When mullite-type Bi2Al4O9(010) on top of tetragonal zinc fluoride (100) is calculated with r²SCAN+rVV10, the work of separation (WoS) is 0.585 J/m^2, the minimum atom–atom distance between film and substrate is 2.01 angstrom and the interface dipole potential is -2.34 eV.
We ran DFT-r2SCAN on Be3Ti on amorphous Al2O3 (remark: a learned potential made the glass; this method failed a lab check: effective work function on HfO₂) and found that its EWF is 3.71 eV.
We ran HSE06 + SOC on the germanium/GaPSb (Sb fraction 0.375) heterojunction on Ge(110) and found that its VBO (Ge relative to GaP0.625Sb0.375) is 0.318 eV and its theoretical energy gap of Ge is 0.716 eV.
When InGa2N3 in Cmc2_1 is calculated with HSE06 with spin-orbit coupling where it matters, at 300 K, the conduction-band DOS effective mass from HSE06 is 0.17 mₑ.
When bcc tungsten(110) on top of hexagonal molybdenum disulfide (0001) is calculated with r²SCAN+rVV10 (remark: this method failed a lab check: work of separation), the work of separation (WoS) is 1.58 J/m^2.
We ran r²SCAN+rVV10 on B2 HoRh(110) on top of L-Mg2NF(101) and found that its minimum atom–atom distance between film and substrate is 2.26 angstrom and its interface dipole potential is 1.22 eV.
We ran DFT-r2SCAN on the amorphous alumina–BaLa interface (remark: a learned potential made the glass) and found that its vacuum work function of the electrode cleaved from the insulator is 2.26 eV.
We ran r²SCAN+rVV10 on bcc lithium(110) on top of C15 NdMg2(100), lattice match 4 and found that its work of separation (WoS) is 1.36 J/m^2, its minimum atom–atom distance between film and substrate is 2.91 angstrom and its ΔΦ (Li relative to NdMg2) is -0.244 eV.
We ran r²SCAN+rVV10 on trigonal platinum diselenide (0001) on top of hexagonal manganese arsenide (10-11) and found that its work of separation (WoS) is 0.899 J/m^2, its minimum atom–atom distance between film and substrate is 2.49 angstrom and its ΔΦ (PtSe2 relative to MnAs) is 1.40 eV.
When a film of fcc silver(111) on chalcopyrite zinc tin antimonide (110), lattice match 3 is calculated with r²SCAN+rVV10 with HSE06 band edges (remark: this method failed a lab check: a barrier's change between two metals on one substrate), the n-type Schottky barrier height is 0.286 eV and the p-type Schottky barrier height is 0.0765 eV.
When tetragonal AlInAs2(100) [zincblende (110)] on top of layered antiperovskite Na4OI2(001) is calculated with r²SCAN+rVV10, the work of separation (WoS) is 0.190 J/m^2, the minimum atom–atom distance between film and substrate is 3.34 angstrom and the interface dipole potential is 0.420 eV.
When a film of potassium(110) on sodium tantalate (010) is calculated with r²SCAN+rVV10, the vertical distance across the interface is 1.82 angstrom.